When Gd-substituted polar orthorhombic HfO2 with Gd on 6.25% of cation sites and 1.56% of the O sites vacant to compensate it ((001) film at -2% biaxial strain, one quasi-random Hf30Gd2O63 cell, single domain, axis 1 the long one and 3 along the polarization as counted from fluorite) is calculated with r2SCAN+rVV10 (remark: not checked against measurements), the piezoelectric constant e33 is -0.94 C/m², the piezoelectric constant e31 is -0.77 C/m², the piezoelectric constant e32 is -1.53 C/m², the piezoelectric constant e15 is 0.00 C/m² and the piezoelectric constant e24 is 0.74 C/m².

We ran r²SCAN on a Ga atom (bonded to 5 O; 3.65 Å from the defect) at an O vacancy (charge +2; the missing O was bonded to 1 In, 2 Ga and 1 Zn; nearest metals Ga at 2.1 Å, In at 2.2 Å, Ga at 2.3 Å, Zn at 2.4 Å and Ga at 3.6 Å) in a-InGaZnO4 (cooling rate 270 K/ps) (remark: such values missed their lab check; a learned potential made the glass) and found that its quadrupole coupling C_Q of ⁷¹Ga is -13.0 MHz and its field-gradient asymmetry η is 0.39.

We ran HSE06-D3(BJ)//r2SCAN+rVV10 on the reaction C4H7O2* + H* → nPrCOOH at a full inhibitor layer of butanoic acid (bound by nPrCOOH + OH* → C4H7O2* + H2O; 5.0 per nm²) on amorphous HfO2 film surface with an areal OH density of 6.7/nm² (1.19 nm² cell) (remark: r2SCAN+rVV10 missed its lab check on layers' densities and losses; one patch of a glass that a learned potential made) and found that its activation barrier is 1.47 eV, its reaction energy (to the adsorbed products) is 1.46 eV, its reaction energy (to the separated products) is 2.59 eV and its desorption energy of the gaseous product is 1.13 eV.

We ran rev-vdW-DF2 on the reaction Ru(PhEt)* + O* → Ru(cyclo[C(CHCH3)CHCHCHCHCH])* + OH* on Ru(10-11) (PhEt: ethylbenzene) (remark: this method puts whole depositions too far uphill) and found that its reaction energy (each species adsorbed separately) is -0.25 eV.

When the dissociative attachment process e + CHCl2I → Cl⁻ + CHClI in the gas phase is calculated with ωB97M-V//ωB97X-D3(BJ) (remark: not checked against measurements), the thermochemical threshold energy at 0 K is -0.43 eV.

We ran r²SCAN on a complex of a N interstitial and a H interstitial in 4H-SiC (P6_3mc) (4H polytype, charge +1, Cs symmetry, local vibrational mode: the 4th highest of 5, a bend or wag of H across its bond to C) and found that its harmonic wavenumber is 1090 cm-1 and its harmonic wavenumber (¹³C in place of ¹²C at a C 1.09 Å from the defect's H) is 1089 cm-1.

When a Zn atom (bonded to 4 O; 3.85 Å from the defect) at an O vacancy (charge +2; the missing O was bonded to 1 In and 3 Zn; nearest metals Zn at 2.0 Å, Zn at 2.3 Å, In at 2.6 Å, Zn at 2.7 Å and Zn at 3.3 Å) in a-In-Zn-O (cation ratio In:Zn = 1:3) is calculated with HSE06 on r2SCAN geometries (remark: such values missed their lab check; a learned potential made the glass; the sign means little, as η is near 1), the quadrupole coupling C_Q of ⁶⁷Zn is 15.8 MHz.

When antipolar o-ZrO2 (Pbca) (clamped to the polar phase's (001) plane at +3% biaxial strain, in its own lowest orientation) is calculated with r²SCAN (remark: not checked against measurements), the shortest edge of the pseudocubic cell is 4.921 Å, the middle edge of the pseudocubic cell is 5.224 Å and the longest edge of the pseudocubic cell is 5.445 Å.